Computed values

orthorhombic AuPb$_2$Sn$_2$ in #41, (100) face, 6.9 Å thick film by PET-MAD-S 1.6 (machine-learned potential) => surface energy 0.4 J/m^2
monoclinic AlGa$_2$As$_3$ in #8 by DFT (PBEsol) => lattice parameter a 6.938 angstrom, lattice parameter b 12.02 angstrom, c 4.006 angstrom, mass per unit volume 4.763 g/cc, average nearest-neighbor distance 2.451 angstrom, average distance d$_{avg}$ from Al to the 4 nearest atoms 2.455 angstrom
zinc-blende GeC in F-43m, N substituting for C, 1 in 16 by DFT (PBE) => lattice parameter a 4.602 angstrom, average nearest-neighbor distance at the 4-coordinate dopant site 2.041 angstrom, change in cell volume per atom -0.199 %
trigonal TiCoSi in #157, Ga$_{\mathrm{Si}}$ center (next to 3 Co and 6 Ti), substituted fraction x = 1/9 by DFT (PBE) => D(E) averaged from about 0.4 eV below to about 0.4 eV above E$_F$ 0.732 states/eV per atom
monoclinic Na$_2$CoRuO$_4$ in #12, (010) face, 4.5 Å thick film by DFT (PBE) => surface energy 1.0 J/m^2
monoclinic ordered AlP$_{0.5}$As$_{0.25}$Sb$_{0.25}$ in #8 by PET-OMAD-S+D3(BJ) (machine-learned potential) => mean atomic volume 22 Å³ per atom
orthorhombic ordered GeS$_{0.5}$Se$_{0.5}$ in #26, two-dimensional structure, layer count 1 by rev-vdW-DF2 => energy of cleavage 0.5 J/m^2
trigonal ordered SnS$_{1.5}$Te$_{0.5}$ in #156, V$_{\mathrm{S}}^{×}$ center (site 1 of 3), periodic cell with 24 atoms by PBE+D3(BJ) => average outward breathing displacement of the defect's nearest neighbours 0.025 angstrom, displacement d$_{max}$ of the most displaced host atom 0.653 angstrom
kieserite-type MgH$_2$SeO$_5$, Se$_{\mathrm{Mg}}^{×}$ center, periodic cell with 36 atoms by HSE06@PBE (remark: doubtful) => computed widest DOS gap near the Fermi level E$_F$ 3.021 eV
WC in P63mc, (10-10) surface, 10.8 Å film by r2SCAN meta-GGA => surface energy 1.8 J/m^2; vs observed: WC (P-6m2): mean surface energy 2.8 J/m²
monoclinic ordered HfMo$_{0.5}$W$_{0.5}$O$_5$ in #8, Zr$_{\mathrm{Hf}}$ center (site 2 of 2), substituted fraction x = 1/4 by r2SCAN meta-GGA => lattice parameter a 7.818 angstrom, lattice parameter b 7.540 angstrom, c 7.117 angstrom, average nearest-neighbor distance at the 6-coordinate dopant site 2.133 angstrom, change in cell volume per atom 0.153 %
trigonal TaMoS$_3$Se in #156, As$_{\mathrm{S}}$ center (site 3 of 3), substituted fraction x = 1/12 by DFT-LDA => D(E) averaged from about 0.4 eV below to about 0.4 eV above E$_F$ 0.386 states/eV per atom